Calculated properties

Compound & Symmetry & Case & Functional & Volume per atom [Å3/atom] \\
\hline
PdRhTi₄ & P4/mmm & -3% isotropic strain within the (001) plane & PET-OMat-S (machine-learned potential) & 16 \\